Calculated properties

## 4H-carborundum, Ti-Cl pair (Ti_Si–Cl_C), global-minimum configuration found for each charge state
hybrid DFT (HSE06) results
remark: not checked against measurements
lowest principal value of the elastic dipole (positive if it expands the crystal) (charge +2, Fermi level at the valence band top): 5.3 eV
middle principal value of the elastic dipole (positive if it expands the crystal) (charge +2, Fermi level at the valence band top): 29.5 eV
highest principal value of the elastic dipole (positive if it expands the crystal) (charge +2, Fermi level at the valence band top): 31.4 eV

## wurtzite GaN in P63mc, Li on Ga's site next to Si on Ga's site, in its lowest form at each charge
DFT (r2SCAN) results
remark: not checked against measurements
lowest principal value of the elastic dipole (positive if it expands the crystal) (charge +1, Fermi level at the valence band top): -9.2 eV
middle principal value of the elastic dipole (positive if it expands the crystal) (charge +1, Fermi level at the valence band top): -5.7 eV
highest principal value of the elastic dipole (positive if it expands the crystal) (charge +1, Fermi level at the valence band top): 0.4 eV

## polar orthorhombic hafnium dioxide in Pca21, Mg-La pair (Mg_Hf–La_Hf), global-minimum configuration found for each charge state
DD-r²SCAN results
remark: the pair may not be bound; not checked against measurements
lowest principal value of the elastic dipole (positive if it expands the crystal) (charge -3, Fermi level at the valence band top): 14.4 eV
middle principal value of the elastic dipole (positive if it expands the crystal) (charge -3, Fermi level at the valence band top): 25.7 eV
highest principal value of the elastic dipole (positive if it expands the crystal) (charge -3, Fermi level at the valence band top): 32.9 eV

## α-quartz silicon dioxide in P3221, H-Mg pair (H_i–Mg_Si), global-minimum configuration found for each charge state
hybrid DFT (HSE06) results
remark: the supercell may bias an open shell's anisotropy; not checked against measurements
lowest principal value of the elastic dipole (positive if it expands the crystal) (charge 0): -2.2 eV
middle principal value of the elastic dipole (positive if it expands the crystal) (charge 0): 5.5 eV
highest principal value of the elastic dipole (positive if it expands the crystal) (charge 0): 13.3 eV